{"compound": "TbMn6Ge6", "space_group": "No. 191", "method": "DFT (r2SCAN)", "cell volume per atom [Å^3/atom]": 14.6}
{"compound": "Sr2Y3Te6", "space_group": "No. 12", "method": "r²SCAN+rVV10", "cell volume per atom [Å^3/atom]": 34.7}
{"compound": "KTa(PO4)2", "space_group": "No. 147", "method": "DFT (r2SCAN)", "cell volume per atom [Å^3/atom]": 15.0}
{"compound": "Pd7SnSb2", "space_group": "I4/mmm", "method": "DFT (r2SCAN)", "cell volume per atom [Å^3/atom]": 17.9}
{"compound": "ZrTiSnC", "space_group": "No. 186", "method": "DFT (r2SCAN)", "cell volume per atom [Å^3/atom]": 16.5}
{"compound": "LiAc3B2O8", "space_group": "P-3m1", "method": "DFT (r2SCAN)", "cell volume per atom [Å^3/atom]": 11.9}
{"compound": "Ca2AlNbO6", "space_group": "No. 12", "method": "DFT (r2SCAN)", "cell volume per atom [Å^3/atom]": 11.1}
{"compound": "Ra4YIr3O12", "space_group": "No. 166", "method": "DFT (r2SCAN)", "cell volume per atom [Å^3/atom]": 15.2}
{"compound": "C8H7BrClNO", "space_group": "P21/c", "method": "r²SCAN+rVV10", "cell volume per atom [Å^3/atom]": 11.2}
{"compound": "CaTaN2", "space_group": "No. 166", "method": "DFT (r2SCAN)", "cell volume per atom [Å^3/atom]": 12.0}
{"compound": "Ca4CuAg3", "space_group": "No. 25", "method": "DFT (r2SCAN)", "cell volume per atom [Å^3/atom]": 26.1}
{"compound": "SrRuRh2Ga4", "space_group": "No. 166", "method": "DFT (r2SCAN)", "cell volume per atom [Å^3/atom]": 17.7}